First-principles data

compound	theory	remark	Gibbs energy of reaction at 500 K and 1 bar [kJ/mol]	Gibbs energy of reaction at 700 K and 1 bar [kJ/mol]
gas-phase reaction Ni(CO)3(PF3) → Ni(CO)2(PF3) + CO	ωB97M-V//PBE0-D3(BJ)	this method missed its lab check; unsure, as CCSD(T) disagrees	26	-7